Simulation summary

Q: What does r²SCAN+rVV10 give for polar orthorhombic (Pca21) ZrO2 with Ca on 9.38% of the cation sites and compensating vacancies on 4.69% of the O sites (stress-free, one quasi-random Zr29Ca3O61 cell, single domain, axis 1 the long one and 3 along the polarization as counted from fluorite) (remark: not checked against measurements; the polar phase is strongly distorted; uncertain, as one strain is very soft)?
A: The piezoelectric constant d31 is 0.5 pm/V, the piezoelectric constant d32 is -2.5 pm/V, the piezoelectric constant d15 is 0.9 pm/V and the piezoelectric constant d24 is 12.8 pm/V.

Q: What does GGA-PBEsol give for polar o-ZrO2 with 6.25% of the cations replaced by Al and 1.56% of the O sites left vacant as compensation (stress-free, one quasi-random Zr30Al2O63 cell, single domain, axis 1 the long one and 3 along the polarization as counted from fluorite) (remark: not checked against measurements)?
A: The piezoelectric constant d31 is -2.9 pm/V, the piezoelectric constant d32 is -4.8 pm/V, the piezoelectric constant d15 is -5.5 pm/V and the piezoelectric constant d24 is 18.3 pm/V.

Task: estimate the HSE result for wurtzite AlN with 33.3% Sb on the cation sublattice (stress-free, one quasi-random Al32Sb16N48 cell, single domain) (remark: the same calculation in r2SCAN+rVV10 missed its lab check).
Answer: piezoelectric constant d31 -0.4 pm/V and piezoelectric constant d15 -2.4 pm/V

Q: What does LDA give for polar o-Hf0.5Zr0.5O2 with 12.5% of the cations replaced by Y and 3.12% of the O sites left vacant as compensation (stress-free, one quasi-random Hf14Zr14Y4O62 cell, single domain, axis 1 the long one and 3 along the polarization as counted from fluorite) (remark: not checked against measurements)?
A: The piezoelectric constant d31 is 4.7 pm/V, the piezoelectric constant d32 is -3.9 pm/V, the piezoelectric constant d15 is 5.2 pm/V and the piezoelectric constant d24 is 14.8 pm/V.

Task: estimate the r²SCAN+rVV10 result for Li and Ti co-doped wurtzite GaN (12.5% and 25% of cation sites, respectively) (stress-free, one quasi-random Ga30Ti12Li6N48 cell, single domain) (remark: this method missed its lab check).
Answer: piezoelectric constant d31 -3.2 pm/V and piezoelectric constant d15 -1.9 pm/V